Calculated properties

We ran r²SCAN+rVV10 on an unsupported 12-cation-layer HfO$_{2}$ (101) slab cleaved from the monoclinic P21/c phase (pristine surface) (remark: not checked against measurements; the k-mesh can miss a band edge) and found that its electron affinity (EA) based on the bulk conduction band edge, averaged over the top and bottom surfaces is 1.71 eV.

We ran HSE06 on r²SCAN+rVV10 geometries on a free-standing (100) film of 6 cation layers cut from polar orthorhombic (Pca21) Hf0.5Zr0.5O2 (polar axis c, Hf and Zr in alternate planes, 1×2 cell, bare) (remark: not checked against measurements; the k-mesh can miss a band edge) and found that its electron affinity (EA) based on the bulk conduction band edge, on the face with positive polarisation charge is 2.91 eV and its electron affinity χ of the negatively poled surface, referenced to the bulk conduction band minimum is 3.10 eV.

When an unsupported 6-cation-layer ZrO$_{2}$ (010) slab cleaved from the monoclinic P21/c phase (added O coverage of 2 per 27 Å² on each face, bound as peroxide) is calculated with HSE06 on r²SCAN+rVV10 geometries (remark: not checked against measurements; the k-mesh can miss a band edge), the electron affinity (EA) based on the bulk conduction band edge, averaged over the top and bottom surfaces is 3.77 eV.

We ran one-shot HSE06 on r²SCAN+rVV10 orbitals and geometries on an unsupported ultrathin film of rutile-phase TiO$_{2}$ (P42/mnm) consisting of 4 cation planes parallel to (110) (2×1 surface supercell (38 Å²), each surface carrying 2 substitutional NH on O sites) (remark: not checked against measurements; sensitive to the arrangement of H; one-shot gaps come out too wide in this compound; the k-mesh can miss a band edge) and found that its electron affinity (EA) based on the bulk conduction band edge, averaged over the top and bottom surfaces is 2.71 eV.